r2SCAN+rVV10 run on LaOCl(001)/ZrSiO₄(110) finished: work of interfacial separation = 0.29 J m⁻², shortest film–substrate distance = 2.69 angstrom, interfacial dipole energy = -0.46 eV
r2SCAN with HSE06 band edges run on La₂Sb/AlN(101̄0) metal-semiconductor junction (remark: this method failed its lab check) finished: electron barrier height = 2.29 eV, hole barrier height = 3.32 eV
HSE06+SOC run on Hg0.25Zn0.75Se/Zn0.9375Mg0.0625Se on GaAs(001) finished: conduction band offset (Zn₀.₉₃₇₅Mg₀.₀₆₂₅Se relative to Hg₀.₂₅Zn₀.₇₅Se) = 0.604 eV, valence band offset (Hg₀.₂₅Zn₀.₇₅Se relative to Zn₀.₉₃₇₅Mg₀.₀₆₂₅Se) = 0.307 eV, computed band gap Eg of Hg₀.₂₅Zn₀.₇₅Se = 1.459 eV, computed band gap Eg of Zn₀.₉₃₇₅Mg₀.₀₆₂₅Se = 2.371 eV
HSE06+SOC run on GaAs₀.₅Sb₀.₅/Al₀.₂₅Ga₀.₇₅Sb heterostructure, coherently strained to (001)-oriented InAs finished: conduction band offset (Al₀.₂₅Ga₀.₇₅Sb relative to GaAs₀.₅Sb₀.₅) = 0.621 eV, valence band offset (GaAs₀.₅Sb₀.₅ relative to Al₀.₂₅Ga₀.₇₅Sb) = -0.022 eV, computed band gap Eg of GaAs₀.₅Sb₀.₅ = 0.299 eV, computed band gap Eg of Al₀.₂₅Ga₀.₇₅Sb = 0.898 eV